With DFT-LDA, we obtain for Sn5Ge4Si [Cm, no. 8] (+1% [010] uniaxial strain) a N(E) within ~0.2 eV of EF of 0.076 states/eV per atom, a strain-induced change in total energy of 0.789 meV/atom and a uniaxial stress (+ tensile, − compressive) of 0.923 GPa.